Q: What does PBEsol give for YIrRh2C (P4/mmm)?
A: The C44 is 88.98 GPa, the VRH Poisson's ratio is 0.334, the longitudinal wave speed cL in a polycrystal is 5.443 km/s, the transverse sound velocity vt of the polycrystalline aggregate is 2.717 km/s and the ΘD (elastic) is 375.1 K.

Task: estimate the PET-MAD-S 1.6 (machine-learned potential) result for rhombohedral CdHg6S7 (R3m).
Answer: C44 10.09 GPa, VRH Poisson's ratio 0.400, longitudinal wave speed cL in a polycrystal 3.170 km/s, transverse sound velocity vt of the polycrystalline aggregate 1.293 km/s and ΘD (elastic) 147.1 K

Q: What does PET-MAD-S 1.6 (machine-learned potential) give for hexagonal AuHf4N2Zn (P-6m2)?
A: The C44 is 75.35 GPa, the VRH Poisson's ratio is 0.268, the longitudinal wave speed cL in a polycrystal is 4.381 km/s, the transverse sound velocity vt of the polycrystalline aggregate is 2.466 km/s and the ΘD (elastic) is 326.9 K.

Q: What does PBEsol give for AgCuHgSnSe4 (I-4)?
A: The C44 is 24.60 GPa, the VRH Poisson's ratio is 0.368, the longitudinal wave speed cL in a polycrystal is 3.513 km/s, the transverse sound velocity vt of the polycrystalline aggregate is 1.607 km/s and the ΘD (elastic) is 182.8 K.